compound, symmetry, system, expt., functional, remark, result
rhombohedral Ga₅In₂As₆Sb, No. 160, -, -, MS0, -, computed bandgap energy 0.00 eV
hexagonal lanthanum oxysulphide, -, -, -, MACE-MPA-0 (machine-learned potential), without LO-TO splitting, maximum zone-center phonon frequency (no LO-TO splitting) 374 1/cm
orthorhombic Ni₂PtFe₃, No. 51, -, -, SevenNet-0 (machine-learned potential), -, V/N 12.1 A^3/atom
corundum-type diindium trisulfide, -, uniaxial strain ε = +1% along [11-20], "unstrained In2S3 (β, I41/amd): band gap = 2.1 eV (indirect)", AM05, -, computed bandgap energy 0.38 eV
cubic TlRhVLi, No. 216, -, -, DFT (LDA), -, hole effective mass (harmonic mean over directions) 0.285 m_0
monoclinic AlKSeTe, No. 4, -, -, DFT (r2SCAN), -, E_f -1.11 eV/atom
FeNi9Cu2, P4/mmm, +2.4% uniaxial strain along [001], -, BLYP, -, total magnetic moment per atom 0.61 μB/atom
AuCu2GaS4, I-42m, -, -, PET-OMat-S (machine-learned potential), without LO-TO splitting, maximum zone-center phonon frequency (no LO-TO splitting) 328 1/cm
monoclinic CaTe₂O₅, No. 15, -, -, OFR2, -, conduction-band effective mass 0.91 m_0
triclinic MgSr₂BaTe₄, No. 2, -, -, DFT (PBEsol), -, E_f -1.45 eV/atom
ScGa2N3, Amm2, on the lattice of ScAl2N3, -, DFT (PBEsol), -, hole effective mass (harmonic mean over directions) 0.375 m_0
tetragonal CuAg, No. 123, -, -, AM05, doubtful: it includes the strain energy of another functional's geometry, E_f 0.10 eV/atom
orthorhombic Ni₇Mn₅, No. 65, -, -, MACE-MPA-0 (machine-learned potential), -, V/N 11.5 A^3/atom
monoclinic Ge₂BiSb₃Te₈, No. 6, -, -, r2SCAN+rVV10, -, a-axis lattice constant 7.393 Å; unit-cell edge length b 4.267 Å; lattice parameter c 14.24 Å; ρ 6.530 g/cm3; average nearest-neighbor distance 2.958 Å; interaxial angle β in the conventional cell 99.97 deg
Sn₃TiSe₈, -, 2D form, -, v2-sregTM, -, work function φ 5.81 eV
rhombohedral CoPb₂TeO₆, No. 148, -, -, HSE12s, "doubtful: the run may have ended in a false, metastable or unconverged electronic or spin state", computed bandgap energy 3.67 eV